TaAs [I41md]
functional: r2SCAN+D3(BJ)
V/N: 17.1 Å³/atom

HfZrO4 [Pmmn], (100) surface, 7.1 Å film
functional: DFT-r2SCAN
conduction band minimum below the vacuum level: 2.05 eV

Ca2S3SeZn2(11-20) surface [P3m1, no. 156], 4.2 Å thick film
functional: HSE06@PBE
calculated smallest valence-to-conduction band gap at the same k-point: 3.747 eV

AlRu3SiY [P-6m2, no. 187], Ti incorporated on the Y sublattice (Ti_Y), 1 out of 6
functional: DFT-PBEsol
energy of substitution: 2.03 eV

PtHgIn [P3m1], Si substituting for In (site 3 of 3), 1 in 12
functional: DFT-r2SCAN
remark: doubtful: it includes the strain energy of another functional's geometry
energy of substitution: 0.46 eV

insoluble anhydrite (CaO4S), Y incorporated on the Ca sublattice (Y_Ca), Y doping level: 16.7%
functional: DFT-r2SCAN
M_tot per cell: 0.926 μ_B
maximum local spin moment: 0.634 μ_B

MoSeTe [Pnma, no. 62]
functional: PBE+D3(BJ)
V/N: 21.9 Å³/atom

AsGaIn5N5 [Cm, no. 8]
functional: MACE-MPA-0 (machine-learned potential)
G_VRH: 39.31 GPa
VRH Young's modulus: 104.3 GPa
max. Γ phonon freq. (computed cell): 522.2 cm-1
mixing energy relative to In5GaAs6 and In5GaN6 in the Cm structure: 95.86 meV per atom
Poisson's ratio (Hill): 0.327
calculated Vickers hardness (empirical relation): 5.935 GPa